{"formula": "tetragonal P42/nmc phase of HfO₂ with selenium on 3.12% of the anion sites", "case": "σ = 0, Hf₃₂O₆₂Se₂ supercell", "xc": "r2SCAN+rVV10", "remark": "the tetragonal cell is distorted, and is tetragonal only on average", "⟨Z*⟩ of Hf [e]": 5.21, "⟨Z*⟩ of O [e]": -2.63, "⟨Z*⟩ of Se [e]": -1.64}